Ga5N2As3 [#44] by DFT-PBEsol → calculated band gap 0.00 eV